First-principles data

At the r2SCAN with independent particles and HSE06's gap level, Ge3SiO8 [P21/c] (gap: HSE06, wavelength: 589, thickness: 500) shows a spread in the absorption edge across light polarizations of 0.89 eV, an α at λ = 589 nm of 0.00 per μm, a theoretical maximum solar cell efficiency for a film 500 nm thick of 0.0 %, an ε∞ (IPA) of 3.51 and an Abbe value of 63.2.